First-principles data

Within SevenNet-l3i5 (machine-learned potential), FePd8 (space group I4/mmm) is found to have a shear modulus (Hill average) of 59.96 GPa, a Young's modulus (Hill average) of 159.5 GPa, an elastic constant C11 of 254.3 GPa, an elastic constant C12 of 70.94 GPa, an elastic constant C13 of 138.6 GPa and an elastic constant C33 of 204.5 GPa.
Within N12-SX, the Al-Cu compound Al2Cu (space group No. 141) is found to have a density of states within about 0.2 eV of the Fermi level of 0.265 states/eV per atom.
Within PET-OMat-S (machine-learned potential), VCu2 (space group Immm) is found to have a volume of 12.2 Å³ per atom.
the cobalt nickel silicide Co2Ni3Si10 (space group No. 71) (biaxially strained by +1.2% in the (001) plane) was studied in DFT (r2SCAN), where its longest distance from Si to its first shell of neighbours equals 2.738 Å and its strain normal to the (001) plane equals -0.828 %.
Within DFT (r2SCAN), the Nb-W-Mo compound Nb3W4Mo (space group No. 139) (under 5 GPa pressure) is found to have a change in volume of -1.851 %.
Within rev-vdW-DF2, VPt2Se3Te3 (space group P31m) is found to have a net magnetic moment of 0.14 μB per atom.
the Mn-Sn-Pb compound MnSnPb (space group No. 46) was studied in hybrid DFT (HSE06), where its net magnetic moment equals 1.37 μB per atom.
Ta3TiC2Pb2 (space group No. 156) was studied in hybrid DFT (HSE06), where its lowest optical phonon at the zone centre (negative if imaginary) equals 50.47 cm⁻¹.
Within DFT (r2SCAN), Ta4Nb2C3 (space group P3m1) is found to have a density of states within about 0.2 eV of the Fermi level of 0.241 states/eV per atom, a shear modulus (Hill average) of 137.3 GPa, a Young's modulus (Hill average) of 350.2 GPa, an elastic constant C11 of 471.4 GPa, an elastic constant C12 of 165.1 GPa and an elastic constant C13 of 139.4 GPa.
Ni6GaAl5 (space group Cmmm) was studied in DFT (PBEsol), where its volume equals 11.7 Å³ per atom.
Within Stillinger-Weber (force field), ZnHgSSe (space group P3m1) (remark: without LO-TO splitting) is found to have a highest zone-center phonon frequency of 408 cm⁻¹.
the indium silicide In2Si (space group No. 225) was studied in DFT (PBEsol), where its volume equals 24.6 Å³ per atom.